Calculated properties

At the HSE06 hybrid DFT level, the (11-20) surface of Sc4Cu2ZnAl (R-3m) (9.3 Å film) shows a work function Φ of 3.7 eV.

In experiments on AgCl (Fm-3m), the ionisation energy is 6 eV (photoemission threshold). According to r2SCAN meta-GGA, the AgCl(11-20) surface (No. 160) (6.3 Å thick film) has an ionisation energy of 6.7 eV.

At the PET-OMat-S (machine-learned potential) level, Sc2FeAl4Ge2 (No. 139) shows a Voigt–Reuss–Hill shear modulus of 58.68 GPa, an isotropic Young's modulus in the Voigt–Reuss–Hill (VRH) scheme of 145.0 GPa, an elastic constant C11 of 170.5 GPa, an elastic constant C12 of 44.46 GPa, an elastic constant C13 of 52.29 GPa and an elastic constant C33 of 184.2 GPa.

According to DFT (PBEsol), the CoPTe(0 1 0) surface (No. 29) (17.4 Å thick film) (remark: doubtful: the k-points may have missed a band edge, or a crossing of bands) has an ionisation energy of 4.9 eV.

At the HSE06 hybrid DFT level, the Cu4ZrS4(0 0 1) surface (No. 121) (16.0 Å thick film) shows a surface energy of 0.2 J/m^2.

At the r2SCAN+D3(BJ)-ATM level, Ti4C2SSe (P-6m2) shows a volume of 13 Å³/atom.

At the DFT (PBEsol) level, the (001) surface of NiB (Cmcm) (5.9 Å film) shows a surface energy of 2.8 J/m^2.

At the r2SCAN meta-GGA level, the NbMoSi(0 0 1) surface (No. 62) (12.0 Å thick film) shows a calculated band gap of 0.0 eV.

At the mBEEF level, vanadium substituting for zirconium in cubic MgZrF6 (substitution level 1/4) shows a total magnetization of the cell of 1 μB and a largest on-site spin moment of 1.050 μB.

At the HSE06 hybrid DFT level, the Ir2NiO6(0 0 1) surface (No. 136) (4.6 Å thick film) (remark: doubtful) shows an E_vac − E_CBM of 4.7 eV.

According to HSE06 hybrid DFT, the Ca4PbTe5(1 0 0) surface (No. 139) (9.0 Å thick film) has a calculated band gap of 1.9 eV.

According to SG4, the Sr2SnS3(0 0 1) surface (No. 15) (11.9 Å thick film) has an ionisation energy of 3.5 eV.

According to HSE06 hybrid DFT, the (010) surface of Rh2Pd13 (P-1) (11.6 Å film) has a work function Φ of 4.8 eV.

At the rVV10 level, a two-dimensional (2D) nanosheet of NiCl2 (No. 186) (1 monolayer) shows an energy of cleavage of 0.3 J/m^2.

According to rMS-RPBEl, Hf6PtTe2 (No. 189) has an average DOS within approximately ±0.2 eV of the Fermi level of 0.508 states/eV per atom.

At the r2SCAN+rVV10 level, the PdNiSn4(0 1 0) surface (No. 14) (10.4 Å thick film) shows a calculated band gap of 0.0 eV.

According to PET-OMAD-S (machine-learned potential), HfTa4C5 (No. 87) has a volume of 11 Å³/atom.

At the r2SCAN meta-GGA level, lead substituting for indium (6-fold site) in In3S4 (No. 141) (substitution level 1/12) shows an a-axis lattice constant of 7.883 Å, a lattice constant c of 11.02 Å, a ⟨dNN⟩ (dopant site, 6-fold coordination) of 2.904 Å and a ΔV/V (per-atom volumes) of 1.537 %.

At the DFT (PBEsol) level, Te substituting for Ti in Mg2TiO4 (P4122) (1 in 4) (remark: doubtful: two programs disagree under PBEsol) shows a substitution energy E_sub of 7.2 eV.

At the MACE-MPA-0 (machine-learned potential) level, the (100) surface of CsCuCoS2 (I-4m2) (7.7 Å film) shows a surface energy of 0.3 J/m^2.

At the DFT (PBEsol) level, a (100) thin film of HfRhSi (thickness ≈ 13 Å, Ti substituted for the outermost Hf) shows an average distance from each atom to its closest neighbor of 2.484 Å, a vertical distance between the top and bottom atoms of 11.85 Å and a nearest-neighbor distance between a substituted site and the rest of the film of 2.493 Å.

At the r2SCAN meta-GGA level, hafnium substituting for strontium in cubic perovskite SrFeO3 (substitution level 1/7) shows a ΔV/V (per-atom volumes) of 1.579 %.

According to r2SCAN+rVV10, Pb3Se2Te (No. 164) has a volume of 31 Å³/atom.

At the DFT (PBEsol) level, a (0001) thin film of Fe2Al (film thickness ~10 Å, {111}-oriented with respect to the parent cubic axes, Cr in place of the outermost Fe) shows a total magnetic moment per atom of 1.5 μB/atom.